DFT results

La6RuIr2Pt [R3]
functional: DFT-r2SCAN
Im ε_inter at ħω = 0.5 eV: 45
Im ε_inter at ħω = 0.75 eV: 33
Im ε_inter at ħω = 1 eV: 30
Im ε_inter at ħω = 1.25 eV: 24
Im ε_inter at ħω = 1.5 eV: 22
Im ε_inter at ħω = 2 eV: 18

SrPt2AlSi [I-4m2, tetragonal]
functional: DFT-r2SCAN
Im ε_inter at ħω = 3 eV: 5.7
Im ε_inter at ħω = 5 eV: 4.3

Sc2Zn3Al3 [Amm2, orthorhombic]
functional: DFT-r2SCAN
Im ε_inter at ħω = 0.5 eV: 69
Im ε_inter at ħω = 0.75 eV: 44
Im ε_inter at ħω = 1 eV: 39
Im ε_inter at ħω = 1.25 eV: 33
Im ε_inter at ħω = 1.5 eV: 33
Im ε_inter at ħω = 2 eV: 23

ordered Mg0.5Zn0.5Hf2 [P4/mmm, tetragonal]
functional: DFT-r2SCAN
Im ε_inter at ħω = 3 eV: 19
Im ε_inter at ħω = 5 eV: 6.4

HfNb2Ru5B2 [Cmmm, orthorhombic]
functional: DFT-r2SCAN
Im ε_inter at ħω = 0.5 eV: 13
Im ε_inter at ħω = 0.75 eV: 8.3
Im ε_inter at ħω = 1 eV: 12
Im ε_inter at ħω = 1.25 eV: 19
Im ε_inter at ħω = 1.5 eV: 23
Im ε_inter at ħω = 2 eV: 33

Ca2MgNi2 [C2/c, monoclinic]
functional: DFT-r2SCAN
Im ε_inter at ħω = 3 eV: 9.5
Im ε_inter at ħω = 5 eV: 2.0

BaPt3GeSi [Cmcm, orthorhombic]
functional: DFT-r2SCAN
Im ε_inter at ħω = 0.5 eV: 28
Im ε_inter at ħω = 0.75 eV: 21
Im ε_inter at ħω = 1 eV: 18
Im ε_inter at ħω = 1.25 eV: 16
Im ε_inter at ħω = 1.5 eV: 11
Im ε_inter at ħω = 2 eV: 11

Y6C2O [C2/m, monoclinic]
functional: r²SCAN+rVV10
Im ε_inter at ħω = 3 eV: 6.8
Im ε_inter at ħω = 5 eV: 4.1

Au2AgIn [Fm-3m, cubic]
functional: DFT-r2SCAN
Im ε_inter at ħω = 3 eV: 5.5
Im ε_inter at ħω = 5 eV: 4.4

Pt3CuAg2 [P-3m1, trigonal]
functional: DFT-r2SCAN
Im ε_inter at ħω = 3 eV: 10
Im ε_inter at ħω = 5 eV: 5.1

Sr4TlSb3O [I4/mcm, tetragonal]
functional: r²SCAN+rVV10
Im ε_inter at ħω = 3 eV: 10
Im ε_inter at ħω = 5 eV: 5.5

CaNi5In7 [Imm2, orthorhombic]
functional: DFT-r2SCAN
Im ε_inter at ħω = 3 eV: 17
Im ε_inter at ħω = 5 eV: 8.4

Au3Ge2Bi2 [C2/m]
functional: r²SCAN+rVV10
Im ε_inter at ħω = 3 eV: 13
Im ε_inter at ħω = 5 eV: 5.5

Ba2Mg12Zn5 [R-3m, rhombohedral]
functional: DFT-r2SCAN
Im ε_inter at ħω = 0.5 eV: 108
Im ε_inter at ħω = 0.75 eV: 59
Im ε_inter at ħω = 1 eV: 52
Im ε_inter at ħω = 1.25 eV: 44
Im ε_inter at ħω = 1.5 eV: 33
Im ε_inter at ħω = 2 eV: 19

Sr3In8Al3 [Immm, orthorhombic]
functional: DFT-r2SCAN
Im ε_inter at ħω = 3 eV: 12
Im ε_inter at ħω = 5 eV: 3.2

Sc6Cu5Au [Cmmm, orthorhombic]
functional: DFT-r2SCAN
Im ε_inter at ħω = 3 eV: 7.9
Im ε_inter at ħω = 5 eV: 9.1